[r2SCAN] W3TeO12 in Pmm2 (remark: doubtful): electron band mass = 0.57 m_e
[PBEsol] TeMoO6 in #99: calculated density = 4.855 g/cm^3, mean nearest-neighbour distance = 1.850 angstrom, lattice parameter a = 5.330 angstrom, c lattice constant = 3.846 angstrom
[PET-OMat-S (machine-learned potential)] K3VBi2O9 in #123: G_Hill = 67.88 GPa, VRH-averaged elastic modulus E = 155.5 GPa, elastic stiffness c11 = 215.8 GPa, elastic stiffness c12 = 38.09 GPa, elastic stiffness c13 = 1.72 GPa, elastic stiffness c33 = 158.1 GPa
[PBEsol] Ni3Au in R-3m, +0.75% shear strain between [1-100] and [11-20]: calculated energy band gap = 0.00 eV
[rev-vdW-DF2] ordered GaSe0.75S0.25 in #156: electron band mass = 0.13 m_e
[PBE+D3(BJ)] CdI2-type hafnium(IV) sulfide, (0001) in-plane biaxial strain of -3%: lattice parameter a = 3.490 angstrom, c lattice constant = 5.814 angstrom, calculated density = 6.568 g/cm^3, mean nearest-neighbour distance = 2.513 angstrom, minimum distance from S to its nearest neighbors = 2.513 angstrom, longest S bond length in the first coordination shell = 2.513 angstrom; vs lab value: unstrained HfS2 (CdI2 type, P-3m1): a = 3.635 Å; unstrained HfS2 (P-3m1): density 6.03 g/cm³
[PBEsol] MnP-type iron(III) phosphide in #62, (001) in-plane biaxial strain of -1% (remark: not the ground state): longest Fe bond length in the first coordination shell = 2.297 angstrom, lattice strain perpendicular to the (001) planes = 0.720 %
[PBEsol] cadmium tin nitride (CdSnN2) in #160, at 3 GPa: mean density of states in a window of roughly ±0.2 eV centred on E_F = 0.157 states/eV per atom, average Fermi velocity = 1.911 10⁵ m/s
[PBEsol] Sn2GeC in #115: mean density of states in a window of roughly ±0.2 eV centred on E_F = 0.180 states/eV per atom, average Fermi velocity = 3.905 10⁵ m/s
[PBE] CoRhS2Br2, sheet, with the lattice vectors of CoCrS2Br2: mean density of states in a window of roughly ±0.2 eV centred on E_F = 0.228 states/eV per atom
[r2SCAN] MoSTe, sheet: calculated energy band gap = 1.03 eV
[PBEsol] cadmium tin diphosphide (CdSnP2) in #160: formation enthalpy = -0.03 eV atom⁻¹; vs lab value: CdSnP2 (I-42d): formation enthalpy -89.8 kJ/mol, or -0.233 eV/atom